DFT results

When Nb5AlSb2 (I4/mcm) is calculated with r2SCAN, the electron occupation of the 5p subshell per antimony atom is 3.3 and the band center ε_5p − E$_F$ of occupied Sb states is -4.36 eV.
We ran r2SCAN on RaBPO$_5$ (#154) and found that its electron occupation of the 2p subshell per boron atom is 1.1, its centroid of the occupied B 2p PDOS (E$_{VBM}$ = 0) is -6.33 eV, its electron occupation of the 3p subshell per phosphorus atom is 1.1, its centroid of the occupied P 3p PDOS (E$_{VBM}$ = 0) is -5.21 eV, its electron occupation of the 2p subshell per oxygen atom is 5.1 and its centroid of the occupied O 2p PDOS (E$_{VBM}$ = 0) is -3.02 eV.
We ran r2SCAN+rVV10 on C$_3$H$_6$O$_2$ (#62) and found that its electron occupation of the 2p subshell per carbon atom is 2.7, its centroid of the occupied C 2p PDOS (E$_{VBM}$ = 0) is -4.96 eV, its electron occupation of the 1s subshell per hydrogen atom is 0.7, its centroid of the occupied H 1s PDOS (E$_{VBM}$ = 0) is -5.20 eV, its electron occupation of the 2p subshell per oxygen atom is 4.7 and its centroid of the occupied O 2p PDOS (E$_{VBM}$ = 0) is -3.34 eV.
When GaGdRb$_2$Si$_4$O$_{12}$ (#15) is calculated with r2SCAN, the electron occupation of the 4p subshell per rubidium atom is 6.0, the centroid of the occupied Rb 4p PDOS (E$_{VBM}$ = 0) is -8.73 eV, the electron occupation of the 5d subshell per gadolinium atom is 1.1, the centroid of the occupied Gd 5d PDOS (E$_{VBM}$ = 0) is -2.50 eV, the electron occupation of the 4f subshell per gadolinium atom is 7.1 and the centroid of the occupied Gd 4f PDOS (E$_{VBM}$ = 0) is -1.94 eV.
We ran r2SCAN on InNiBa (#12) and found that its electron occupation of the 5p subshell per indium atom is 2.7 and its band center ε_5p − E$_F$ of occupied In states is -1.69 eV.
We ran r2SCAN on Al$_7$Cu$_5$Np (#44) and found that its electron occupation of the 6d subshell per neptunium atom is 3.2, its band center ε_6d − E$_F$ of occupied Np states is -2.91 eV, its electron occupation of the 5f subshell per neptunium atom is 4.1, its band center ε_5f − E$_F$ of occupied Np states is -0.98 eV, its electron occupation of the 3d subshell per copper atom is 9.7 and its band center ε_3d − E$_F$ of occupied Cu states is -3.87 eV.
When Ga$_4$Ir$_5$Ni (#123) is calculated with r2SCAN, the electron occupation of the 3d subshell per nickel atom is 8.6, the band center ε_3d − E$_F$ of occupied Ni states is -2.42 eV, the electron occupation of the 5d subshell per iridium atom is 8.1, the band center ε_5d − E$_F$ of occupied Ir states is -3.53 eV, the electron occupation of the 4s subshell per gallium atom is 1.0 and the band center ε_4s − E$_F$ of occupied Ga states is -8.65 eV.
When YTlK$_2$F$_6$ (#146) is calculated with r2SCAN, the electron occupation of the 4d subshell per yttrium atom is 1.0, the centroid of the occupied Y 4d PDOS (E$_{VBM}$ = 0) is -2.79 eV, the electron occupation of the 2p subshell per fluorine atom is 5.7 and the centroid of the occupied F 2p PDOS (E$_{VBM}$ = 0) is -2.22 eV.
When C14H22 (P21/c) is calculated with r2SCAN+rVV10, the electron occupation of the 2p subshell per carbon atom is 3.2, the centroid of the occupied C 2p PDOS (E$_{VBM}$ = 0) is -4.38 eV, the electron occupation of the 1s subshell per hydrogen atom is 0.7 and the centroid of the occupied H 1s PDOS (E$_{VBM}$ = 0) is -4.99 eV.
We ran r2SCAN on Ga$_3$Co$_2$Y (#191) and found that its electron occupation of the 4p subshell per gallium atom is 2.4 and its band center ε_4p − E$_F$ of occupied Ga states is -3.84 eV.
When CrBa$_2$O$_4$ (#11) is calculated with r2SCAN+U, the electron occupation of the 5p subshell per barium atom is 5.9, the centroid of the occupied Ba 5p PDOS (E$_{VBM}$ = 0) is -12.46 eV, the electron occupation of the 3d subshell per chromium atom is 4.0, the centroid of the occupied Cr 3d PDOS (E$_{VBM}$ = 0) is -3.63 eV, the electron occupation of the 2p subshell per oxygen atom is 5.1 and the centroid of the occupied O 2p PDOS (E$_{VBM}$ = 0) is -3.47 eV.
We ran r2SCAN+U on CoCrB$_2$O$_6$ (#148) and found that its electron occupation of the 2p subshell per oxygen atom is 4.9 and its centroid of the occupied O 2p PDOS (E$_{VBM}$ = 0) is -4.04 eV.
When trigonal AgHgUBr6 (silver mercury uranium bromide) (P-31c) is calculated with r2SCAN+rVV10, the electron occupation of the 4d subshell per silver atom is 9.9, the centroid of the occupied Ag 4d PDOS (E$_{VBM}$ = 0) is -3.65 eV, the electron occupation of the 5d subshell per mercury atom is 10, the centroid of the occupied Hg 5d PDOS (E$_{VBM}$ = 0) is -7.31 eV, the electron occupation of the 6d subshell per uranium atom is 1.9 and the electron occupation of the 5f subshell per uranium atom is 3.1.
When ScTi5 (C2/c) is calculated with r2SCAN, the electron occupation of the 3d subshell per scandium atom is 2.1, the band center ε_3d − E$_F$ of occupied Sc states is -1.15 eV, the electron occupation of the 3d subshell per titanium atom is 3.0 and the band center ε_3d − E$_F$ of occupied Ti states is -1.15 eV.
We ran r2SCAN on Ca5(PO4)3Br (P63/m) and found that its electron occupation of the 3p subshell per phosphorus atom is 1.0, its centroid of the occupied P 3p PDOS (E$_{VBM}$ = 0) is -5.25 eV, its electron occupation of the 2p subshell per oxygen atom is 5.2, its centroid of the occupied O 2p PDOS (E$_{VBM}$ = 0) is -2.95 eV, its electron occupation of the 4p subshell per bromine atom is 5.7 and its centroid of the occupied Br 4p PDOS (E$_{VBM}$ = 0) is -1.86 eV.
We ran r2SCAN+U on CrMgLu$_2$O$_6$ (#2) and found that its electron occupation of the 2p subshell per oxygen atom is 5.0 and its centroid of the occupied O 2p PDOS (E$_{VBM}$ = 0) is -2.79 eV.